We ran PBEsol on TiNbRu3Ga in Amm2 (remark: without LO-TO splitting) and found that its highest-frequency Γ mode without LO–TO splitting is 281 cm^-1. We ran HSE06 on Cd<sub>2</sub>HgZnSe<sub>3</sub>S in Pmm2, no. 25 and found that its theoretical E<sub>gap</sub> is 1.1 eV. When In<sub>4</sub>AlPAs<sub>4</sub> in R3m, no. 160 ([11-20] axis strained uniaxially by -3%) is calculated with PBEsol, the strain energy is 6.287 meV atom⁻¹ and the uniaxial normal stress (compression negative) is -2.546 GPa. We ran HSE06 on AgCu2SbTe4 in I-42m (at 2 GPa) (remark: doubtful) and found that its theoretical E<sub>gap</sub> is 0.4 eV. We ran SCAN on WFe<sub>3</sub>Si<sub>2</sub> in P4/mmm, no. 123 and found that its electronic density of states near the Fermi level (within about 0.4 eV) is 0.453 states/eV per atom. We ran HSE06 on BaMg<sub>4</sub>Ge<sub>2</sub>Si in P4/mmm, no. 123 (remark: without LO-TO splitting) and found that its highest-frequency Γ mode without LO–TO splitting is 317 cm^-1. We ran r2SCAN on MgNbCu<sub>4</sub> in F-43m, no. 216 and found that its lattice parameter a is 6.895 Å, its ρ<sub>calc</sub> is 7.525 g/cm³ and its average nearest-neighbor distance ⟨d<sub>NN</sub>⟩ is 2.577 Å. When LiLuTe<sub>2</sub> in R-3m, no. 166 is calculated with r²SCAN-L, the average electron effective mass is 0.41 mₑ. We ran PBEsol on ScCu<sub>4</sub>Cd in F-43m, no. 216 ((110) in-plane biaxial strain of +2.4%, no out-of-plane cell relaxation) and found that its electronic density of states near the Fermi level (within about 0.2 eV) is 0.509 states/eV per atom, its strain energy is 14.30 meV atom⁻¹ and its average in-plane stress (tensile positive) is 6.379 GPa. When Ga3Al2N4P in Cm (+1% biaxial strain in the (010) plane) is calculated with HISS, the theoretical minimum vertical band gap is 1.894 eV, the strain energy is 3.016 meV atom⁻¹ and the average in-plane stress (tensile positive) is 3.928 GPa. We ran HSE06 on Zr<sub>2</sub>TiCu<sub>2</sub>In<sub>3</sub> in Amm2, no. 38 and found that its theoretical E<sub>gap</sub> is 0.0 eV. When Ga<sub>2</sub>AlBP<sub>4</sub> in P3m1, no. 156 is calculated with SCAN (remark: doubtful: it includes the strain energy of another functional's geometry), the heat of formation is -0.3 eV per atom. When La2ScAg3 in P4/mmm is calculated with PBEsol, the electronic density of states near the Fermi level (within about 0.2 eV) is 1.056 states/eV per atom, the directionally averaged bare plasma frequency is 4.471 eV, the unscreened plasma energy in the basal plane is 4.958 eV, the Drude plasma energy ħω_p along the c axis is 3.286 eV, the ρ<sub>0λ</sub> averaged over transport directions is 11.14 10⁻¹⁶ Ω m² and the in-plane ρ<sub>0</sub> × λ (⊥ c) is 9.402 10⁻¹⁶ Ω m². When CaAg<sub>4</sub>Au in R3m, no. 160 is calculated with PET-OMAD-S (machine-learned potential), the heat of formation is -0.2 eV per atom. When 2H-SnS<sub>2</sub> in P-3m1, no. 164 (+3.6% shear, axes [0001] and [11-20]) is calculated with LDA, the theoretical minimum vertical band gap is 1.688 eV. In the lab, unstrained SnS2 (CdI2 type (C6), P-3m1) shows a smallest direct gap of 2.88 eV (direct transition, optical absorption). We ran PBEsol+SOC on MgMn3Se3Te in P3m1 (remark: not the ground state) and found that its electronic density of states near the Fermi level (within about 0.2 eV) is 0.465 states/eV per atom, its largest local magnetic moment (spin contribution) is 4.351 μB and its highest atom-resolved orbital moment m<sub>L</sub> in absolute value is 0.032 μB. When Sn<sub>5</sub>Ge<sub>2</sub>Si<sub>3</sub> in R3m, no. 160 (external pressure of 1 GPa) is calculated with PET-MAD-S 1.6 (machine-learned potential), the atomic volume is 27 Å3/atom. We ran PBEsol on BaVN<sub>2</sub> in P4/nmm, no. 129 and found that its electronic density of states near the Fermi level (within about 0.2 eV) is 0.677 states/eV per atom. When ZrSnC<sub>2</sub> in P3m1, no. 156 is calculated with PET-OMAD-S (machine-learned potential) (remark: without LO-TO splitting), the highest-frequency Γ mode without LO–TO splitting is 624 cm^-1. We ran PET-OMAD-S (machine-learned potential) on Ga<sub>4</sub>N<sub>3</sub>As in P3m1, no. 156 and found that its atomic volume is 14 Å3/atom. When Cu<sub>3</sub>InSnSe<sub>2</sub> in R-3m, no. 166 is calculated with PBEsol, the ρ(300 K) is 57 uOhm cm. When GdTaO<sub>4</sub> in P2/c, no. 13 (+3% shear, axes [010] and [100]) is calculated with PBEsol+U, the largest local magnetic moment (spin contribution) is 6.847 μB. We ran LDA (VWN) on Ta<sub>2</sub>Co in I4/mcm, no. 140 and found that its electronic density of states near the Fermi level (within about 0.2 eV) is 0.852 states/eV per atom. When HgRhNiIn in F-43m (on the lattice of MgRhNiIn) is calculated with MS-B86bl, the electronic density of states near the Fermi level (within about 0.2 eV) is 0.603 states/eV per atom, the average Fermi velocity is 4.677 10⁵ m/s and the largest local magnetic moment (spin contribution) is 0.053 μB.